Simulation summary

Within DFT (PBE), a sheet of Bi2ScSbSe2Te4 (+1.5% biaxial strain in its plane) (remark: doubtful) is found to have an ionization energy of 5.54 eV.
A 2D sheet of Ga2SeS was studied in HSE06@PBE (remark: doubtful), where its ionization energy equals 6.39 eV.
A 2D sheet of ScGe2SbS5 (in-plane strain: +1.5%, biaxial) was studied in hybrid DFT (HSE06) (remark: doubtful), where its ionization energy equals 6.74 eV.
A 2D sheet of MoWO6 was studied in DFT (PBE) (remark: doubtful), where its ionization energy equals 8.75 eV.